First-principles data

[DFT-PBEsol] tetragonal Na₅CuO₂Te in P4/mmm, no. 123: hole mass (harmonic mean over directions) = 1.189 m_e, shear modulus (Hill average) = 15.90 GPa, Young's modulus (Hill average) = 41.33 GPa, elastic constant C11 = 62.71 GPa, elastic constant C12 = 12.41 GPa